First-principles data

When TaTi [P-6m2] (1 + 1 superlattice) is calculated with HSE, the density of states within about 0.4 eV of the Fermi level is 1.019 states/eV per atom. When ordered Mo0.5W0.5BO4 [P-4] (1 + 1 superlattice) is calculated with GGA-PBEsol, the density of states within about 0.4 eV of the Fermi level is 0.388 states/eV per atom, the spin polarisation near the Fermi level is 29.72 % and the largest spin moment on one atom is 0.641 μB. When a 2D form of Po3Bi2 (two layers, parallel, Po over Po) is calculated with r2SCAN+D3(BJ), the ionization potential is 4.81 eV. We ran GGA-PBEsol on FeCoRuGe [R-3m] (2 + 2 superlattice) and found that its longitudinal speed of sound in a polycrystal is 5.572 km/s, its transverse speed of sound in a polycrystal is 2.466 km/s and its elastic Debye temperature is 359.9 K. We ran v2-sregTM on CVMo [P-3m1] (4 + 4 superlattice) and found that its density of states within about 0.4 eV of the Fermi level is 0.547 states/eV per atom. When Nb4Co6SiGe [P-3m1] (1 + 1 superlattice) is calculated with r²SCAN, the formation energy is -0.30 eV/atom. When LaRuGe [P4/nmm] is calculated with HSE, the calculated band gap is 0.00 eV. We ran PBEsol+DMFT on Nb2Cr3Co [R-3m] and found that its largest lasting moment of a d shell in the paramagnet is 0.329 μB, its largest instantaneous moment of a d shell is 1.982 μB and its mass enhancement of the quasiparticles is 1.324. When LiPdCu6 [P4/mmm] (1 + 1 superlattice) is calculated with r2SCAN+SOC, the volume is 12.0 Å³/atom. When TaAu3Zn2 [P4/mmm] is calculated with MACE-MPA-0 (machine-learned potential), the bulk modulus is 135 GPa. When BaBiN3 [Pm-3m] is calculated with HSE, the calculated band gap is 0.00 eV. When NbMo2Al [P4/mmm] is calculated with HSE, the bulk modulus is 212 GPa. We ran GGA-PBEsol on TaTiCo2 [P4/mmm] (1 + 1 superlattice) and found that its volume is 13.3 Å³/atom. When ordered CaMgTa0.5Nb0.5N3 [P1] (2 + 2 superlattice) is calculated with r²SCAN, the hole mass (harmonic mean over directions) is 0.594 m_e. When NaTmSe2 [R-3m] is calculated with MACE-MPA-0 (machine-learned potential), the formation energy is -1.71 eV/atom. We ran r²SCAN on LaYN2 [P4/mmm] (1 + 1 superlattice) and found that its volume is 16.7 Å³/atom. We ran GGA-PBEsol on HfMn4Zn [F-43m] and found that its Poisson's ratio (Hill average) is 0.335, its longitudinal speed of sound in a polycrystal is 5.696 km/s, its transverse speed of sound in a polycrystal is 2.835 km/s and its elastic Debye temperature is 407.7 K. We ran GGA-PBEsol on Li2MnBr2Cl2 [Pmm2] (2 + 2 superlattice) and found that its mean distance from Cl to its 4 nearest neighbours is 2.565 Å. We ran r²SCAN on Co4CuAg [P4/mmm] (1 + 1 superlattice) (remark: doubtful: it includes the strain energy of another functional's geometry) and found that its formation energy is 0.22 eV/atom. When Na2ZnFeF6 [Amm2] (2 + 2 superlattice) is calculated with r2SCAN-L, the calculated band gap is 0.50 eV. We ran HSE on ordered Na2Si0.5Ge0.5O3 [Cm] (1 + 1 superlattice) and found that its hole mass (harmonic mean over directions) is 3.663 m_e. We ran PET-OMat-S (machine-learned potential) on TiWSi2O8 [Imm2] (1 + 1 superlattice) and found that its volume is 9.8 Å³/atom. We ran GGA-PBEsol on Ca2Ni3CuGe2 [P3m1] and found that its formation energy is -0.43 eV/atom. We ran HISS+SOC on NiPtO4 [P-3m1] (2 + 2 superlattice) and found that its calculated band gap is 1.87 eV.